Simulation summary

Formula  Symmetry  Method  Remark  Energy of formation [eV/atom]
ordered HgSe$_{0.5}$Te$_{0.5}$  Pmn2$_{1}$, #31  LDA  doubtful: it includes the strain energy of another functional's geometry  -0.17
Rb$_{2}$MgSiS$_{4}$  I-42m, #121  HSE  -  -1.26
Mg2CdSn2Te5  R3m  PET-MAD-S 1.6 (machine-learned potential)  -  -0.55
H$_{2}$AlCoO$_{4}$  Cm, #8  rVV10  -  -1.80